formula & space group & system & theory & remark & calculated min. direct gap [eV] \\
\hline
Sr$_3$GeH$_2$ & Cmcm & on the lattice of Sr3PbH2 & rev-vdW-DF2 & doubtful: the gap is so narrow that the bands may be crossed or inverted & 0.070 \\